Calculated properties

According to r2SCAN, a Ga atom (bonded to 4 O; 3.73 Å from the defect) at an O vacancy (charge 0; the missing O was bonded to 3 In and 1 Zn; nearest metals In at 1.7 Å, Zn at 1.7 Å, In at 2.3 Å, In at 2.6 Å and Ga at 3.6 Å) in InGaZnO4 with an amorphous structure (remark: such values missed their lab check; a learned potential made the glass) has a ⁷¹Ga quadrupole coupling constant (C_Q) of 11.1 MHz and a quadrupolar asymmetry parameter η_Q of 0.10.